DFT results

Crystal & Symmetry & Theory & Bulk modulus [GPa] \\
\hline
Ga3PdSc4 & No. 25 & r²SCAN & 89 \\
O6Ti2Zr & No. 8 & r²SCAN & 177 \\